First-principles data

According to r2SCAN+rVV10, orthorhombic antipolar ZrO2 (space group No. 61, Pbca) containing zinc on 3.12% of its cation sites and charge-balancing oxygen vacancies on 1.56% of its O sites (epitaxial constraint: polar phase (001), biaxial strain -2%, orientation of lowest energy for this phase, 1 SQS, Zr31ZnO63) has an effective coordination number of Zn of 5.7, a mean bond length of Zn of 2.142 Å, an effective coordination number of Zr of 6.7, a mean bond length of Zr of 2.145 Å, an effective coordination number of O of 3.4 and a mean bond length of O of 2.143 Å. At the r2SCAN+rVV10 level, zinc blende ZnO doped with La on 4.17% of cation sites, charge-compensated by cation vacancies on 2.08% of cation sites (fully relaxed, single Zn45La2O48 SQS) shows an effective coordination number of Zn of 4.0, a mean bond length of Zn of 1.968 Å, an effective coordination number of La of 4.4, a mean bond length of La of 2.345 Å, an effective coordination number of O of 3.8 and a mean bond length of O of 1.971 Å. According to r2SCAN+rVV10, Mg-doped wurtzite ZnS with Mg on 4.17% of cation sites (fully relaxed, single Zn46Mg2S48 SQS) has an effective coordination number of Zn of 4.0, a mean bond length of Zn of 2.327 Å, an effective coordination number of Mg of 4.0, a mean bond length of Mg of 2.413 Å, an effective coordination number of S of 4.0 and a mean bond length of S of 2.330 Å. At the r2SCAN+rVV10 level, Zn/Nb-substituted BaZrO3 in the perovskite structure (1 Zr-site Zn and 2 Zr-site Nb per 8 f.u.) (space group P4/m, lowest-energy configuration sampled, fully relaxed at zero pressure) (remark: not checked against measurements; its symmetry isn't settled) shows an effective coordination number of Zn of 5.8, a largest displacement of Zn from its ideal site of 0.00 Å, a mean bond length of Nb of 1.996 Å, a shortest bond of Nb of 1.954 Å, an effective coordination number of Nb of 5.9 and a largest displacement of Nb from its ideal site of 0.00 Å. At the r2SCAN+rVV10 level, wurtzite-type Zn0.67Mg0.33O containing In at 4.17% of cation sites and charge-balancing cation vacancies at 2.08% of cation sites (fully relaxed, single Zn29Mg16In2O48 SQS) shows an effective coordination number of Zn of 4.0, a mean bond length of Zn of 1.970 Å, an effective coordination number of Mg of 4.0, a mean bond length of Mg of 1.967 Å, an effective coordination number of In of 4.1 and a mean bond length of In of 2.083 Å. At the r2SCAN+rVV10 level, Cd-doped zinc-blende ZnS (8.33% of cations replaced) (fully relaxed, single Zn44Cd4S48 SQS) shows an effective coordination number of Zn of 4.0, a mean bond length of Zn of 2.329 Å, an effective coordination number of Cd of 4.0, a mean bond length of Cd of 2.499 Å, an effective coordination number of S of 4.0 and a mean bond length of S of 2.338 Å. According to r2SCAN+rVV10, zinc blende ZnO co-doped with 8.33% Li and 8.33% Y on the cation sites (fully relaxed, single Zn40Li4Y4O48 SQS) has an effective coordination number of Zn of 4.0, a mean bond length of Zn of 1.967 Å, an effective coordination number of Y of 4.0, a mean bond length of Y of 2.134 Å, an effective coordination number of Li of 3.9 and a mean bond length of Li of 1.968 Å. At the r2SCAN+rVV10 level, zinc blende ZnO co-doped with 16.7% Na and 16.7% B on the cation sites (fully relaxed, single Zn32Na8B8O48 SQS) shows an effective coordination number of Zn of 3.8, a mean bond length of Zn of 1.960 Å, an effective coordination number of B of 3.3, a mean bond length of B of 1.430 Å, an effective coordination number of Na of 3.8 and a mean bond length of Na of 2.193 Å.